Q: What does r2SCAN give for ScNiRh2B in P4/mmm, no. 123?
A: The elastic shear modulus is 93.0 GPa, the Young's modulus of elasticity is 242 GPa, the Poisson ratio is 0.30, the density is 8.21 g/cm^3, the bulk modulus under hydrostatic loading is 203 GPa and the Ranganathan–Ostoja-Starzewski anisotropy index is 0.56.

Task: estimate the r2SCAN result for HoAuSn in P6_3mc, no. 186.
Answer: elastic shear modulus 47.5 GPa, Young's modulus of elasticity 121 GPa, Poisson ratio 0.27, density 11.5 g/cm^3, bulk modulus under hydrostatic loading 85.6 GPa and Ranganathan–Ostoja-Starzewski anisotropy index 0.26

Task: estimate the r2SCAN result for Ti5FeSb3 in P63/mcm.
Answer: elastic shear modulus 56.9 GPa, Young's modulus of elasticity 148 GPa, Poisson ratio 0.30, density 6.94 g/cm^3, bulk modulus under hydrostatic loading 122 GPa and Ranganathan–Ostoja-Starzewski anisotropy index 0.60

Task: estimate the r²SCAN+U result for Bi12MnO20 in C2.
Answer: elastic shear modulus 30.4 GPa, Young's modulus of elasticity 77.2 GPa, Poisson ratio 0.27, density 9.00 g/cm^3, bulk modulus under hydrostatic loading 55.1 GPa and Ranganathan–Ostoja-Starzewski anisotropy index 0.52